Computed values

When the twin boundary on the (-301) plane of β-Ga2O3 is calculated with PBEsol (remark: not checked against measurements), the grain-boundary energy, γGB is 0.980 J/m2. When a two-atom system of uncharged B and Cl in free space (lowest-energy spin-unrestricted solution found) is calculated with scalar-relativistic r2SCAN, the ⟨S²⟩ value at R = 0.7 Å is 2.01, the ⟨S²⟩ value at R = 0.8 Å is 0.00, the ⟨S²⟩ value at R = 0.9 Å is 0.00, the ⟨S²⟩ value at R = 1 Å is 0.00, the ⟨S²⟩ value at R = 1.1 Å is 0.00 and the ⟨S²⟩ value at R = 1.2 Å is 0.00. When SiHI2* -> SiI2* + H* on PtSi(011) with Si termination, in the b < a < c setting is calculated with RPBE//rev-vdW-DF2 (remark: not checked against measurements), the reaction energy for separately adsorbed reactants and products is -0.13 eV. When Er_Li at the 180° (11-20) DW in R3c-LiNbO3 (Y wall, defect charged +2, at (0.25, 0.25, 0.25) of the rhombohedral cell of the unpolarized parent, 82 Å² of wall for each defect) is calculated with r2SCAN+rVV10 (remark: not checked against measurements; uncorrected for its images' field, which can attract the wall), the defect-to-DW binding energy (positive means attraction) is 0.034 eV and the abs(E_domain 1 − E_domain 2) of the defect is 0.000 eV. We ran PBE0-D3(BJ)//ωB97X-D3(BJ) on the polar dissociation of an isolated AlOBr molecule to AlBr⁺ and O⁻ by electron impact (remark: not checked against measurements) and found that its thermochemical threshold at 0 K is 11.75 eV. We ran PBEsol on TiO2 (anatase, 8 f.u.) with Ti partially replaced by 1 In and 1 Sb (lowest-energy config. found, stress σ = 0, s.g. P1, ideal anatase axes a ≤ b) (remark: the same calculation in PBEsol on the r2SCAN+rVV10 structure missed its lab check) and found that its optical dielectric constant along the a axis is 5.94, its high-frequency dielectric constant along b is 5.82 and its c-axis electronic dielectric constant is 5.59. We ran scalar-relativistic Hartree-Fock on a two-atom system of uncharged Ar and Nb in free space (lowest state found, head-on (180° c.m. scattering), c.m. energies) (remark: not checked against measurements) and found that its closest-approach distance at 1 eV is 2.340 angstrom, its closest-approach distance at 3 eV is 2.042 angstrom, its closest-approach distance at 10 eV is 1.719 angstrom, its closest-approach distance at 30 eV is 1.408 angstrom, its closest-approach distance at 100 eV is 1.073 angstrom and its closest-approach distance at 300 eV is 0.812 angstrom. When interstitial Ti in rhombohedral YOF (space group R-3m) is calculated with r2SCAN with HSE06 band edges (remark: a lower state may be missing; an unsure finite-size correction; a charge may not be stable), the 0–0 transition energy for electron capture starting from charge state +3 is 4.41 eV, the Franck-Condon shift dFC for capture of an electron by a center of charge +3 is 1.16 eV, the average phonon energy for electron capture in charge state +3 is 58 meV, the lower bound on the electron–phonon coupling strength (Huang–Rhys S) for electron capture at defect charge +3 is 20.0, the classical nonradiative multiphonon (NMP) barrier for electron capture in charge state +3 is 2.26 eV and the FWHM at 300 K of the luminescence from electron capture by a centre of charge +3 is 0.68 eV. We ran ωB97M-V//ωB97X-D3(BJ) on the gas-phase dissociative electron attachment e⁻ + n-C5H12 → nPr⁻ + C2H5 (parent molecule: pentane) (remark: not checked against measurements) and found that its thermochemical threshold at 0 K is 3.78 eV. We ran r2SCAN-D4//ωB97X-D3(BJ) on the gas-phase dissociative ionization e⁻ + InMe3(CO) → InMe2(CO) + CH3⁺ + 2 e⁻ (remark: not checked against measurements) and found that its thermochemical threshold at 0 K is 12.60 eV. When an In atom (bonded to 4 O at 2.03 to 2.10 Å) in amorphous multicomponent oxide with In, Ga and Zn cations in a mole ratio of 5:1:6 (quenched sample no. 2, free of defects) is calculated with r2SCAN (remark: such values missed their lab check, which had only other elements; a learned potential made the glass), the C_Q (e²qQ/h) of ¹¹⁵In is -173 MHz and the EFG tensor asymmetry is 0.34. We ran LDA on Gd-doped wurtzite Ga0.75Sc0.25N with Gd on 4.17% of cation sites (0 GPa, Ga34Sc12Gd2N48 quasirandom supercell, single configuration) (remark: not checked against measurements) and found that its clamped static relative permittivity perpendicular to the c axis is 11.01 and its κ33 (static, fixed strain) is 13.51. We ran scalar-relativistic PBE0 on a two-atom system of uncharged Ne and Rh in free space (CM-frame energies, classical scattering off the repulsive wall of the lowest electronic state found) (remark: not checked against measurements) and found that its σm at 100 eV is 3.15 Å², its σm at 300 eV is 1.83 Å², its σm at 1000 eV is 0.925 Å² and its σm at 3000 eV is 0.435 Å². When an O atom (neighbours Zn at 1.93 Å (which has 4 O), In at 2.05 Å (5 O), In at 2.08 Å (6 O)) in amorphous multicomponent oxide with In, Ga and Zn cations in a mole ratio of 10:1:1 (quenched sample no. 1, free of defects, convolved with a 1 eV broadening function, energies calibrated on the observed peak of ZnO) is calculated with r2SCAN with a full core hole (remark: not checked against measurements; a learned potential made the glass), the oxygen K-edge photoabsorption cross section at peak 1 of 3 is 1.01 Mb, the cross section at the 2nd of 3 maxima in the O K-edge NEXAFS is 0.77 Mb and the O K-edge XANES peak cross-section (peak 3 of 3) is 0.77 Mb. We ran r2SCAN+rVV10 on HF/W(110), clean surface (adsorbed as the whole molecule, 0.88 per square nanometre) (remark: this method missed its lab check; at best metastable, as a reacted form is lower in r2SCAN+rVV10) and found that its adsorption energy (negative if bound) is -0.41 eV. When a Si atom (bonded to 2 O at 1.64 to 1.68 Å, 1 N at 1.76 Å and 1 C at 1.92 Å; 1.8 Å from the defect's centre; 2.2 Å into the amorphous SiO2 from the interface at the Si face (0001) of 4H-SiC) at an O vacancy (charge +2; 2.0 Å into the amorphous SiO2 from the interface at the Si face (0001) of 4H-SiC) in a stack of nitrided SiO2 layer on the basal faces of 4H-SiC is calculated with HSE06 (remark: one small model of the interface; atoms move off their sites), the ground-state intrinsic atomic orbital (IAO) charge on the silicon atom is 1.57 e. When the gas-phase dissociative ionization e⁻ + SiMe2(OSiMe3) → SiMe2 + OSiMe3⁺ (rearranged) + 2 e⁻ is calculated with B2GP-PLYP-D3(BJ)//ωB97X-D3(BJ) (remark: not checked against measurements), the thermochemical threshold at 0 K is 10.59 eV. We ran PBE0-D3(BJ) on the gas-phase reaction ZrI → Zr + I (remark: spin-orbit coupling is treated only roughly) and found that its R(Zr-I_LG) in the reactant, LG = leaving group is 2.719 angstrom, its cumulative Wiberg-Mayer bond order of the leaving ligand to the remaining fragment is 1.10, its relaxed force constant of the bond that breaks is 140 N/m, its Bader fragment charge of the leaving ligand before dissociation is -0.63 e and its electronic dissociation energy to unrelaxed fragments is 378 kJ mol⁻¹. We ran HSE06 on r2SCAN+rVV10 geometries on polar o-ZrO2 with 6.25% of the cations replaced by Si (epitaxially strained to the (111) plane of the polar phase at +1% biaxial strain, in its own lowest-energy orientation, single Zr30Si2O64 SQS) (remark: not checked against measurements; the best-oriented polar phase is strongly distorted) and found that its calculated E_gap (counting any defect levels) is 5.4 eV. We ran PBEsol on Au-Al divacancy in AuAl2 (space group Fm-3m) (remark: not checked against measurements) and found that its E_bind (isolated defects minus complex) for Al vacancy and Au vacancy is 0.20 eV. When interstitial H in amorphous InGaZnO4 (cooled at 270 K/ps) (168-atom sample no. 6) is calculated with HSE06 (relaxed in HSE06) (remark: a learned potential made the glass; the activation energy is too high, to judge by measurements), the macroscopic migration barrier, highest saddle on the easiest long-range path minus deepest-site energy, q = +1 is 1.39 eV. When Bi on Ti's site in anatase TiO2 (space group I41/amd) (with the pure elements as reservoirs) is calculated with HSE06 (remark: a hybrid suits this metal reservoir poorly; not checked against measurements), the formation energy (EF = Eg/2) is 7.58 eV, the stable charge state q at midgap EF is 1 e, the defect formation energy at the valence band maximum (q = +1) is 5.74 eV and the defect formation energy at the valence band maximum (q = -1) is 10.99 eV. We ran r2SCAN+rVV10 on an R-stacked bilayer of trigonal prismatic MoS2 with the top-layer anions directly above the bottom-layer metal atoms (bottom-up stacking notation, uppercase anions) (remark: not checked against measurements) and found that its absolute Γ-point VBM position (referenced to the vacuum above) is -5.736 eV, its share of the VBM partial charge density in layer 1 from the bottom is 47 %, its share of the VBM partial charge density in layer 2 from the bottom is 53 %, its conduction band minimum at K relative to the top vacuum level is -4.436 eV, its CBM weight on layer 1 from the bottom is 100 % and its CBM weight on layer 2 from the bottom is 0.00 %. We ran ωB97M-V/SMD//B3LYP-D4 with no outer waters on aqueous [WO3(C2H4NO2)(OH)]²⁻ (distorted octahedral, singlet, ligand bound by 1 amine N and 1 carboxyl O; ligand, in any protonation state: glycinate) and found that its IAO partial charge of W is 1.97 e, its intrinsic atomic orbital charge on the glycinate ligand is -0.61 e, its IAO atomic charge averaged over the oxo O atoms is -0.91 e, its OH ligand charge (IAO) is -0.62 e and its max q_IAO(H) is 0.372 e. We ran r2SCAN+rVV10 on the band of the bend of GeH bonded to three Ge (2 modes per cell) at the reacting site before the step GeH4(g) → GeH3* + H* (at two bonded surface atoms (bare Ge and bare Ge)) on Ge(110) with adsorbed H covering the rest of the surface (1.4 nm² surface cell) and found that its lowest harmonic frequency in the band is 566 cm^-1 and its maximum harmonic wavenumber among the band's modes is 580 cm^-1. We ran rev-vdW-DF2 on adsorbed CH2N(CH2)CHCH on the Ni-terminated (100) surface of δ-Ni2Si (axis convention b < a < c) (remark: this method missed its lab check) and found that its formation energy w.r.t. CH4(g) + NH3(g) + H2(g) is 4.63 eV. When gaseous GaMe2(NEtMe) (name: (ethylmethylamido)dimethylgallium) is calculated with ωB97M-V without VV10//ωB97X-D3(BJ), the total dipole moment is 0.11 D. When OH adsorbed on Si-terminated CoSi2(111) precovered with 5.4 SiCl per nm² (1.12 nm² cell) is calculated with r2SCAN+rVV10//rev-vdW-DF2 (remark: the same calculation in rev-vdW-DF2 missed its lab check on clean surfaces), the E_f (vs. H2O(g), H2(g)) is -0.80 eV and the adsorption energy relative to that on the clean surface (positive = destabilized) is 0.03 eV. We ran rev-vdW-DF2 on solid Hf(C5Me5)(C9H13N2)(Me)2 (C9H13N2 has SMILES CC(C)(C)N=Cc1ccc[n-]1) (molecular crystal, space group P21/c, Z = 4 in the primitive cell) and found that its average Hf–N bond length is 2.320 angstrom, its average Hf–C bond length is 2.445 angstrom, its nearest H–H distance between neighbouring molecules is 2.04 angstrom, its shortest intermolecular C···H distance is 2.80 angstrom, its shortest intermolecular N···H distance is 2.91 angstrom and its shortest intermolecular Hf···C distance is 4.20 angstrom. We ran a collision-limit estimate on ωB97M-V//PBE0-D3(BJ) on the gas-phase reaction AlMe2(CH2SiMe3) → AlMe2 + CH2SiMe3 (remark: not checked against measurements) and found that its log₁₀ of the upper-bound high-pressure-limit rate coefficient in s⁻¹ at 200 °C is -20.4, its log₁₀ of the upper-bound high-pressure-limit rate coefficient in s⁻¹ at 300 °C is -13.3 and its log₁₀ of the upper-bound high-pressure-limit rate coefficient in s⁻¹ at 400 °C is -8.4. When Li on Zr's site in ZrO2 (space group Pca21) is calculated with G0W0@r2SCAN + r2SCAN relaxation energies (remark: a charge may not be stable; the host's gap may be too narrow; the carriers probably lie mostly on the host's atoms; not converged with the cell's size; not checked against measurements), the (+/0) defect level above the top of the valence band is 1.23 eV. We ran r2SCAN on an O atom (bonded to 2 In and 1 Ga at 1.87 to 2.22 Å) in amorphous multicomponent oxide with In, Ga and Zn cations in a mole ratio of 1:3:2 (quenched sample no. 4, free of defects) (remark: such values missed their lab check; a learned potential made the glass) and found that its nuclear quadrupole coupling constant C_Q of ¹⁷O is 5.66 MHz and its EFG tensor asymmetry is 0.78.